Computed values

formula & symmetry & functional & result \\
\hline
GaNi$_3$Sc$_2$ & P6$_3$/mmc & DFT (r2SCAN) & average Bader volume of Sc 10.9 Å3; average Bader volume of Ni 15.7 Å3; average Bader volume of Ga 15.9 Å3 \\
wurtz-kesterite SnCoLi$_2$S$_4$ & - & DFT (r2SCAN) & average Bader volume of Li 3.7 Å3; average Bader volume of Co 13.1 Å3; average Bader volume of Sn 18.5 Å3; average Bader volume of S 32.7 Å3 \\
SnCaSb$_2$ & I4/mcm & r2SCAN+rVV10 & average Bader volume of Ca 15.5 Å3; average Bader volume of Sn 25.2 Å3; average Bader volume of Sb 37.4 Å3 \\
Zn$_5$Au$_{12}$Cu$_2$ & C2/m & DFT (r2SCAN) & average Bader volume of Cu 12.4 Å3; average Bader volume of Au 19.4 Å3; average Bader volume of Zn 11.7 Å3 \\
In$_3$Tl$_2$NaCl$_6$ & C2/m & r2SCAN+rVV10 & average Bader volume of Na 9.2 Å3; average Bader volume of Tl 29.7 Å3; average Bader volume of In 28.7 Å3; average Bader volume of Cl 31.0 Å3 \\
C$_2$HO$_2$Cl$_3$ & P2$_1$/c & r2SCAN+rVV10 & average Bader volume of C 5.3 Å3; average Bader volume of H 1.4 Å3; average Bader volume of O 16.0 Å3; average Bader volume of Cl 29.2 Å3 \\
GaZnMg$_6$Ba$_2$ & R-3m & DFT (r2SCAN) & average Bader volume of Ba 34.7 Å3; average Bader volume of Mg 14.9 Å3; average Bader volume of Zn 61.4 Å3; average Bader volume of Ga 66.6 Å3 \\
Au$_2$CaP & Cm & DFT (r2SCAN) & average Bader volume of Ca 14.3 Å3; average Bader volume of Au 27.4 Å3; average Bader volume of P 17.9 Å3 \\
CuTiGe & Pnma & DFT (r2SCAN) & average Bader volume of Ti 11.0 Å3; average Bader volume of Cu 13.4 Å3; average Bader volume of Ge 18.7 Å3 \\
Ba2MnNpS6 & C2/m & DFT (r2SCAN) & average Bader volume of Ba 26.8 Å3; average Bader volume of Mn 10.2 Å3; average Bader volume of Np 17.2 Å3; average Bader volume of S 27.4 Å3 \\
InZrCl5 & C2/c & r2SCAN+rVV10 & average Bader volume of In 30.3 Å3; average Bader volume of Zr 11.8 Å3; average Bader volume of Cl 30.7 Å3 \\
MnK$_2$Br$_6$ & P2$_1$/c & r2SCAN+U+rVV10 & average Bader volume of K 21.6 Å3; average Bader volume of Mn 9.7 Å3; average Bader volume of Br 35.0 Å3 \\
Sc3Ni2Ga7 & Cmmm & DFT (r2SCAN) & average Bader volume of Sc 11.9 Å3; average Bader volume of Ni 16.4 Å3; average Bader volume of Ga 18.6 Å3 \\
In$_2$AgBa$_6$N & P2$_1$/c & DFT (r2SCAN) & average Bader volume of Ba 34.5 Å3; average Bader volume of Ag 41.5 Å3; average Bader volume of In 68.8 Å3; average Bader volume of N 20.7 Å3 \\
Zn$_2$Si$_2$As$_3$P & C2 & DFT (r2SCAN) & average Bader volume of Zn 15.2 Å3; average Bader volume of Si 12.2 Å3; average Bader volume of As 28.1 Å3; average Bader volume of P 27.1 Å3 \\
InBa$_2$N & Cmcm & r2SCAN+rVV10 & average Bader volume of Ba 28.6 Å3; average Bader volume of In 41.7 Å3; average Bader volume of N 19.1 Å3 \\